DFT results

ωB97M-V//r2SCAN+rVV10 run on (01-12) InF3, reaction In* + 3 F* + H(Me2amd)(g) → In vacancy + InF2(Me2amd)(g) + HF(g) (Me2amd = N,N'-dimethylacetamidinate) at a top In atom (originally bonded to 6 F), A = 1.17 nm² per surface cell (remark: r2SCAN+rVV10 missed its lab check on which materials etch) finished: ΔE_overall per atom removed = 4.12 eV